DFT results

monoclinic hafnium oxide (space group P21/c), substitutional carbon impurity at the oxygen site paired with a substitutional tin impurity at the hafnium site, charge -1, spin 1/2, on the O site with 4 Hf at a mean 2.20 Å, about C1 symmetry, nucleus: Hf with 6 O at 2.05 to 2.28 Å and 1 C at 2.31 Å, 2.31 Å from the atom with the most spin | r2SCAN on HSE06 geometries (remark: this charge is never the stable one; the isotropic part lacks core polarization) | isotropic component of the ¹⁷⁷Hf hyperfine tensor: 102 MHz | ¹⁷⁷Hf dipolar HFC A_dip (A∥ = A_iso + 2A_dip): 14.5 MHz